Computed values

crystal	case	theory	remark	result
unsupported 5-cation-layer (011) slab cleaved from ferroelectric o-ZrO2 (Pca21)	polar c axis, bare surfaces	r²SCAN+rVV10	not checked against measurements; it may have no barrier to the lower form; only metastable; the k-mesh can miss a band edge	E_vac − E_CBM(bulk) at the positive polar face 1.16 eV; electron affinity χ of the negatively poled surface, referenced to the bulk conduction band minimum 2.47 eV
HfO2(-111) (monoclinic, clean surface)	ordered monolayer of the thiol C12H10S (R-SH → RS* + H*, R = biphenyl-4-yl, H* on a surface anion), Γ = 2.29 molecules nm⁻², 1/cell	optB88-vdW on rev-vdW-DF2 geometries	this kind of calculation missed its lab check; such changes were mostly too negative	work function change upon coating (vacuum level shift, no band bending) -0.66 eV